Q: What does r2SCAN+rVV10 give for the reaction C-H* + RuO4 → C-(RuO4·H)* at a full inhibitor layer of butyl(dimethylamino)dimethylsilane (bound by SiMe2(nBu)(NMe2) + H* → SiC6H15* + C2H7N; 0.7 per nm²) on methylated amorphous SiO2 with 2.8 Si-CH3/nm² and 1.4 OH/nm² (model of SiOCH) (1.45 nm² cell) (remark: one patch of a glass that a learned potential made; the slab may have a lower form)?
A: The Bader charge of the reacting C atom at the transition state is -0.86 e and the Bader charge of the reacting H atom at the transition state is 0.43 e.

Q: What does r2SCAN+rVV10 give for the reaction Ru(tmm)(CO)3 → C7H5O3Ru* + H* (by C-H scission; Ru(tmm)(CO)3 = tricarbonyl(trimethylenemethane)ruthenium) at a full inhibitor layer of butylamine (bound by BuNH2 → C4H10N* + ½ H2; 2.5 per nm²) on bare Ru(0001) (1.57 nm² cell) (remark: the inhibitors move aside, over an unknown barrier)?
A: The Bader charge of the reacting C atom at the transition state is -0.35 e and the Bader charge of the reacting H atom at the transition state is -0.07 e.

Task: estimate the r2SCAN+rVV10 result for the reaction Hf(NEtMe)4 → C12H31HfN4* + H* (by C-H scission; Hf(NEtMe)4 = tetrakis(ethylmethylamido)hafnium) at a full inhibitor layer of pyridine (bound by pyridine → C5H4N* + ½ H2; 4.7 per nm²), less one molecule per cell, on bare W(110) (1.48 nm² cell) (remark: the inhibitors move aside, over an unknown barrier).
Answer: Bader charge of the reacting C atom at the transition state -0.23 e and Bader charge of the reacting H atom at the transition state -0.14 e

Task: estimate the r2SCAN+rVV10 result for the reaction Cl* + H* → HCl(g) (recombinative desorption) at an atom of a step's edge and a top atom bonded to it (Si-Cl and C-H) on otherwise hydrogen-terminated 4H-SiC(000-1) surface with steps one bilayer high (2.62 nm² cell) (remark: the saddle may be that of another motion).
Answer: Bader charge of the reacting C atom at the transition state -2.79 e, Bader charge of the reacting Si atom at the transition state 2.74 e, Bader charge of the reacting H atom at the transition state 0.31 e and Bader charge of the reacting Cl atom at the transition state -0.29 e